According to LDA, YHg (space group Pm-3m) has an incompressibility of 84 GPa. According to PBE, cubic ruthenium diselenide has an incompressibility of 140 GPa. According to CHGNet 0.3.0 (machine-learned potential), Li2SbNbO6 (space group R-3) has an incompressibility of 129 GPa. According to MACE-MPA-0 (machine-learned potential), Ti2ZnMnO6 (space group R3, no. 146) has an incompressibility of 175 GPa. According to PBEsol, CdSnO3 (space group R32) has an incompressibility of 153 GPa. In the lab, CdSnO3 (phase not stated) shows a bulk modulus of 185 GPa. At the MACE-MPA-0 (machine-learned potential) level, GeSi4C4Sn (space group P3m1, no. 156) (remark: doubtful: it relaxed to a cell whose proportions differ from the given one's by over 8%) shows an incompressibility of 129 GPa. At the PET-OMat-S (machine-learned potential) level, Co4WTi (space group F-43m, no. 216) shows an incompressibility of 214 GPa. According to PET-MAD-S 1.6 (machine-learned potential), iron diarsenide (space group Pnnm, no. 58) (on the lattice of RuAs2) has an incompressibility of 97 GPa. At the PET-OMat-S (machine-learned potential) level, tungstia (space group P4/nmm, no. 129) (remark: doubtful) shows an incompressibility of 215 GPa. In the lab, WO3 (P21/c) shows a bulk modulus of 27 GPa. According to SevenNet-0 (machine-learned potential), SnPb2S3 (space group P-3m1, no. 164) has an incompressibility of 50 GPa. According to MACE-MPA-0 (machine-learned potential), CuTa (space group P-6m2, no. 187) has an incompressibility of 135 GPa. According to PET-OMat-S (machine-learned potential), AlInNSb (space group R3m, no. 160) has an incompressibility of 62 GPa.